Simulation summary

As vacancy with extra O near the As-terminated In₀.₅Ga₀.₅As(001)/Al₂O₃ interface, at a depth of 1.1 Å in In₀.₅Ga₀.₅As, measured from interface 1 between its upper As-terminated (001) face and Al₂O₃ | TASK (remark: one site in one model; includes a wider rearrangement of the stack; the same calculation in HSE06 missed its lab check) | +1/-1 CTL relative to the In₀.₅Ga₀.₅As VBM 0.54 eV